Simulation summary

formula, space group, functional, ΔH_mix relative to ZnTe (F-43m) and ZnS (F-43m) [meV atom⁻¹]
Zn2TeS, P-4m2, LDA, 65.30